compound; space group; theory; E_form [eV per atom]
SrSiF6; R-3m; r2SCAN+rVV10; -3.9